DFT results

When an unsupported (111) nanosheet comprising 6 cationic layers of orthorhombic Pca21-HfO<sub>2</sub> (polar axis c, with 1 × (OH⁻ added on the positive face and H⁺ added on the negative face), doped with 2 La for Hf and 1 O vacancy per 45 Å² cell, dopants in the outermost cation layer at the polarization's negative face) is calculated with r2SCAN on r2SCAN+rVV10 geometries (remark: not checked against measurements; includes a lasting rearrangement of the host), the solution energy (hexagonal La<sub>2</sub>O<sub>3</sub> consumed, monoclinic HfO<sub>2</sub> formed) is -0.637 eV per La.
We ran LDA on r2SCAN+rVV10 geometries on a free-standing (0001) film of 7 cation layers cut from wurtzite (P63mc) AlN (2×2 cell, with 3 × (OH⁻ added on the positive face and H⁺ added on the negative face), doped with 1 La for Al per 33 Å² cell, dopants in the middle layers) (remark: not checked against measurements) and found that its solution energy (taking up rock-salt LaN and giving off wurtzite AlN) is 3.269 eV per La.
We ran r2SCAN+rVV10 on an unsupported (111) nanosheet comprising 6 cationic layers of orthorhombic Pca21-Hf<sub>0.5</sub>Zr<sub>0.5</sub>O<sub>2</sub> (polar axis c, Hf and Zr in alternate planes, 1×2 cell, with 2 × (OH⁻ added on the positive face and H⁺ added on the negative face), doped with 2 La for Hf and 1 O vacancy per 91 Å² cell, dopants in the outermost cation layer at the polarization's positive face) (remark: not checked against measurements; includes a lasting rearrangement of the host) and found that its solution energy (hexagonal La<sub>2</sub>O<sub>3</sub> consumed, monoclinic HfO<sub>2</sub> formed) is -1.529 eV per La.
When an unsupported (100) nanosheet comprising 6 cationic layers of orthorhombic Pca21-ZrO<sub>2</sub> (polar axis c, 1×2 cell, bare, doped with 1 La for Zr and 1 F for O per 51 Å² cell, dopants in the middle layers) is calculated with one-shot HSE06 on r2SCAN+rVV10 orbitals and geometries (remark: not checked against measurements), the lanthanum dissolution energy (hexagonal La<sub>2</sub>O<sub>3</sub> + HF in, monoclinic ZrO<sub>2</sub> + H<sub>2</sub>O out) is -0.287 eV per La.